First-principles data

* SiO2 (amorphous, F coverage 4.1 nm⁻²), etch step (*O)2SiF2 + ClF3(g) → (*O)SiF3 + *OClF2 (ClF3 breaking the Si-O back bond; once the site has reacted with 1 HF), site: Si, initial bonds: F 1.56 Å, F 1.57 Å, O 1.60 Å, O 1.60 Å, bond broken: 1.60 Å, cell area: 1.45 nm²: r²SCAN+rVV10 (remark: not checked against measurements; one patch of a glass that a learned potential made; one site of one small amorphous model; the surface is metastable, as it has a lower form) reactant adsorption energy (negative if bound) -0.48 eV, E_rxn (product minus isolated reactants) -0.43 eV, product energy relative to the separated reactants at the best site found -1.11 eV
* bare Ge(100) with asymmetric dimers in a p(2×2) arrangement, reaction AlCl3 → AlCl2* + Cl* (dissociative adsorption), cell cross-section 1.28 nm² parallel to the surface: RPBE//r²SCAN+rVV10 (remark: not checked against measurements) adsorption energy before reaction (negative if bound) -0.85 eV, energy change on going from the separated reactants to the product -0.30 eV, energy of the product at the best site found, relative to the separated reactants -0.42 eV
* H-covered Si(110) with one adatom bound to each topmost Si, etch step (*Si)(*SiH)2SiI + I2(g) → (*Si)(*SiH)SiI2 + *SiHI (I2 breaking the Si-Si chain bond), computational cell spanning 1.25 nm² in the surface plane: HSE06-D3(BJ)//r²SCAN+rVV10 with a ωB97M-V cluster correction (remark: not checked against measurements) reactant adsorption energy (negative if bound) -0.41 eV, E_rxn (product minus isolated reactants) 1.13 eV